Simulation summary

| Compound | Theory | Remark | Adsorption energy from the free atom (negative if bound) [eV] |
|---|---|---|---|
| a single Ru adatom on graphene under 1.5% of biaxial tension | DFT-PBEsol | the same calculation in r2SCAN+rVV10 missed its lab check on metal adatoms | -2.532 |
| one Cr atom adsorbed on clean p(2×2)-reconstructed Si(100) with asymmetric dimers | r2SCAN+rVV10 | this method missed its lab check on metal adatoms; the adatom is metastable, as it's lower once it enters or rearranges the surface | -2.883 |
| isolated Al_ad on Ir(111) (biaxial tension, ε = 1.5%) | r2SCAN+rVV10 | this method missed its lab check on metal adatoms; the program warned about an electronic state | -4.925 |
| a single Y adatom on Ru(10-10) | RPBE | the same calculation in r2SCAN+rVV10 missed its lab check on metal adatoms; the program warned about an electronic state; the slab's magnetism may be an artefact | -5.614 |
| single Cl atom adsorbed on clean ZrN(100) | RPBE | not checked against measurements; the program warned about an electronic state | -4.329 |
| isolated Al adatom on Pd(100) | DFT-PBEsol | the same calculation in r2SCAN+rVV10 missed its lab check on metal adatoms | -5.847 |
| isolated Zn adatom on Cu(100) | RPBE | the same calculation in r2SCAN+rVV10 missed its lab check on metal adatoms | -0.841 |
| isolated B adatom on W(100) | r2SCAN+rVV10 | not checked against measurements; the program warned about an electronic state; the slab's magnetism may be an artefact | -7.967 |
| a single Mo adatom on Rh(111) with a quarter monolayer of N | r2SCAN+rVV10 | this method missed its lab check on metal adatoms; the slab's magnetism may be an artefact; the added element's arrangement is assumed | -5.893 |
| a single Bi adatom on monolayer WSe2 | rev-vdW-DF2 | the same calculation in r2SCAN+rVV10 missed its lab check on metal adatoms; a closer site of lower spin may have been missed | -0.339 |
| single Sb atom adsorbed on clean AlN(101̄0) | HSE06+D3(BJ)//r2SCAN+rVV10 | not checked against measurements | -2.534 |
| single Cu atom adsorbed on monolayer 1T-ZrS₂ | DFT-PBEsol | the same calculation in r2SCAN+rVV10 missed its lab check on metal adatoms | -3.609 |
| a single Os adatom on bare β-Si3N4(0001) | HSE06+D3(BJ)//r2SCAN+rVV10 | the same calculation in r2SCAN+rVV10 missed its lab check on metal adatoms; the surface is metastable, as it has a lower form | -5.921 |
| isolated S adatom on Mo(100) | r2SCAN+rVV10 | not checked against measurements; the slab's magnetism may be an artefact | -6.965 |
| single Co atom adsorbed on clean NiAl(110) | rev-vdW-DF2 | the same calculation in r2SCAN+rVV10 missed its lab check on metal adatoms | -3.569 |
| isolated Cu adatom on 2 ML of pseudomorphic Ru on Pt(111) | DFT-PBEsol | the same calculation in r2SCAN+rVV10 missed its lab check on metal adatoms; the added element's arrangement is assumed | -3.540 |